Calculated properties

At the HSE06-D3//r2SCAN+rVV10 level, CO adsorbed on Si(111), with one F on each top Si atom (coverage 0.87 per nm², intact) (remark: not checked against measurements; an idealized termination) shows an adsorption energy (negative if bound) of -0.10 eV.
According to RPBE//rev-vdW-DF2, RuCp2 adsorbed on Ru(10-15) precovered with 8.9 CO per nm² (1.69 nm² cell) (remark: the same calculation in rev-vdW-DF2 missed its lab check on clean surfaces; an adsorbate's ring lies on the surface, and has nearly left its metal) has an adsorption energy E$_{ads}$ (negative = bound) of 2.85 eV.
At the HSE06 level, Ta on Pb's site in rock-salt PbSe (space group Fm-3m) (with the pure elements as reservoirs) (remark: a hybrid suits this metal reservoir poorly; not checked against measurements) shows a defect formation enthalpy with the Fermi energy at midgap of -0.10 eV, a favored charge state for the Fermi level at the gap center of 3 e and a formation energy E$_{f}$ of the defect with charge +3 for a Fermi level at the top of the valence band of -1.19 eV.
At the r2SCAN level, an In atom (bonded to 6 O; to 5 O without the defect; 2.04 Å from the defect) at an O vacancy with one H 4.2 Å away (charge +1; as H on metal; the missing O was bonded to 3 In and 1 Zn; the metals nearest to the vacant site are In at 2.0 Å, In at 2.3 Å, In at 2.5 Å, Zn at 2.6 Å and Zn at 2.6 Å) in amorphous InZnO_x (In/Zn = 1/1) (remark: such values missed their lab check, which had only other elements; a learned potential made the glass) shows an indium-115 quadrupolar coupling C_Q of -154 MHz and an EFG asymmetry parameter η of 0.83.
According to DD-RSH-CAM, As on S's site in Zn4SeS3 (space group P-43m) (an ordered alloy) (remark: this method missed its lab check on levels) has a ZPL (e⁻ capture at q = 0) of 2.27 eV, a lattice relaxation energy for electron capture by the 0 charge state of 0.56 eV, a mean phonon energy ħω for electron capture at q = 0 of 25 meV, a Huang–Rhys factor S (lower bound, electron capture, q = 0) of 22.3, a classical barrier for electron capture by multiphonon emission at a center of charge 0 of 1.31 eV and a luminescence peak if a centre of charge 0 captures an electron radiatively of 1.71 eV.
At the r2SCAN+rVV10 level, the band of the Mo-O stretch of O bonded to three La and Mo (mixed with the symmetric La-O stretch of O bonded to three La and Mo; one mode per cell) at the reacting site after the step O-H* + MoO2Cl2 → O-MoO2Cl* + HCl on hydroxylated hexagonal La$_{2}$O$_{3}$(0001) at a coverage of 10.0 OH per nm² (1.2 nm² supercell) (remark: one of several forms of this termination; the product may have lower forms) shows an average bond length for the stretching mode of 1.822 angstrom, a Cartesian IFC between the bonded atoms in the bond direction of 23.4 eV/Å² and a weight of the assigned motion in the band of 54 %.
According to ωB97M-V//ωB97X-D3(BJ), the gas-phase dissociation GaMe2(PH3)⁻ (in loosely held pieces) → GaMe(PH3) + CH3⁻ (remark: not checked against measurements) has an energy of dissociation at 0 K of 2.33 eV.
According to HSE06, Mo$_{i}$ in 4H-silicon carbide (4H polytype, charge +3, spin 3/2, about C3v symmetry, nucleus: Si with 4 C at 1.84 to 1.99 Å and 1 Mo at 2.55 Å, 2.55 Å from the atom with the most spin, mean of 3 alike) (remark: the ground state is unsure) has a spin density integrated over the atom's Voronoi cell of 0.026 electrons, a s-orbital spin population in the atom's PAW sphere of -0.002 electrons, a PAW-sphere p spin population of the atom of -0.008 electrons and a d-projected spin magnetization within the atom's PAW sphere of 0.016 electrons.
According to r2SCAN, the 14 O atoms (those within 4 Å of the defect) at an O vacancy with one H 2.1 Å away (charge -1; as H on metal; the missing O was bonded to 1 Ga and 2 Zn; the metals nearest to the vacant site are Ga at 1.4 Å, Zn at 1.7 Å, Zn at 1.7 Å, Zn at 2.9 Å and Ga at 3.2 Å) in amorphous GaZnO_x (Ga/Zn = 1/5) (remark: not checked against measurements; a learned potential made the glass; metals trap two of the electrons, and in HSE06 such forms are almost never as stable as charge +1; without the cell's charged background, about 0.2 eV higher per unit of positive charge) has an average initial-state O 1s BE shift vs. the same atoms in the defect-free cell of -0.17 eV.
At the harmonic transition-state theory on RPBE//rev-vdW-DF2 level, the loss of one H atom from adsorbed CH$_{2}$C(O)CHC(CH$_{2}$)O to the Ir(100) surface, leaving CH$_{2}$C(O)CHC(CH)O* and H* shows a log10(k$_{f}$/s⁻¹) at 200 °C of 8.0, a log10(k$_{f}$/s⁻¹) at 300 °C of 8.9, a log10(k$_{f}$/s⁻¹) at 400 °C of 9.5 and a log10(k$_{rev}$/s⁻¹) at 300 °C, per site at unit coverages of 6.9.
At the one-shot HSE06 on r2SCAN+rVV10 orbitals and geometries level, an isolated slab with 8 metal-atom layers built from bulk ferroelectric Pca21 ZrO$_{2}$ in the (011) orientation (c as the polar axis, uptake of 3 HF per surface in a 38 Å² cell) (remark: not checked against measurements; the bare film is only metastable; sensitive to the arrangement of H) shows a Δ(E$_{vac}$ − E$_{VBM}$) relative to the bare film (bulk VBM, mean of the two faces) of 1.45 eV.
At the RPBE//rev-vdW-DF2 level, (CH$_{3}$)$_{3}$CNH$_{2}$* dissociation to CH$_{3}$C(CH$_{2}$)(CH$_{3}$)NH$_{2}$* + H* on CH$_{2}$CHCH$_{2}$/Mo(110) with 2.7 CH$_{2}$CHCH$_{2}$ species/nm² (1.12 nm² surface supercell) (remark: the reactant is unbound in this method, so this means little) shows an E$_{TS}$ − E$_{IS}$, with the adsorbed reactant as initial state of 0.94 eV.